CoPtNi2 [P4mm], (110) surface, 5.5 Å film
functional: HSEsol
calculated E_gap: 0.00 eV

La3Ga3Al [P-1, No. 2], neutral lanthanum-site vacancy (next to 2 Al, 6 Ga and 4 La), 28-atom supercell, referenced to the pure elements
functional: SG4
remark: doubtful: it includes the strain energy of another functional's geometry
formation energy E_f: 2.94 eV